DFT results

Q: What does GLLB-SC give for the (11-20) surface of rhombohedral Cd1 Se1 Te1 Zn1 (#160) (6.4 Å film)?
A: The calculated smallest direct gap is 2.727 eV.

Q: What does PET-OMAD-S+D3(BJ) (machine-learned potential) give for 1T-HfSe2 (P-3m1)?
A: The volume is 23 Å³ per atom.

Q: What does DFT-PBE give for the (010) surface of monoclinic Ni1 Pd1 Si2 (#11) (5.1 Å film)?
A: The density of states within about 0.2 eV of the Fermi level is 0.374 states/eV per atom.

Q: What does DFT (LDA) give for the (010) surface of orthorhombic Ge1 Ni2 Si1 (#26) (17.2 Å film)?
A: The work function is 4.5 eV.

Q: What does HSE03 give for a sheet of TlH?
A: The ionization potential is 4.1 eV.

Task: estimate the PBE+D3(BJ) result for monoclinic Hf1 S2 Se2 Ti1 (#6).
Answer: lattice constant a 5.837 Å, lattice constant b 3.552 Å, lattice constant c 6.149 Å, density 5.841 g/cm³, mean distance to the nearest neighbour 2.494 Å and β of the conventional cell 90.67 °

Q: What does HSE06@PBE give for the (001) surface of Ruddlesden-Popper Ba2ZrO4 (I4/mmm) (6.7 Å film)?
A: The ionization potential is 4.9 eV.

Task: estimate the DFT-PBEsol result for the neutral P vacancy in zincblende indium monophosphide (#216) (32-atom cell, P-rich).
Answer: defect formation energy 2.7 eV